Task: estimate the the study of doping limits (r2SCAN, against HSE06's band edges) result for ordered AlSb₀.₅As₀.₅ (I4̄2d, No. 122).
Answer: n-type Fermi-level pinning position below the conduction band edge -0.32 eV and p-type Fermi-level pinning energy above the valence-band maximum -0.41 eV